Simulation summary

Mo2SeTe3 [P3m1], +1.5% uniaxial strain along [11-20] by rev-vdW-DF2 → elastic strain energy 1.957 meV/atom, uniaxial stress σ (positive in tension) 1.776 GPa
HfV₂H₄ [I4₁/a], -1% biaxial strain in the (001) plane by PET-OMat-S (machine-learned potential) → elastic strain energy 1.321 meV/atom, average in-plane stress (σ_xx + σ_yy)/2 (tensile > 0) -2.607 GPa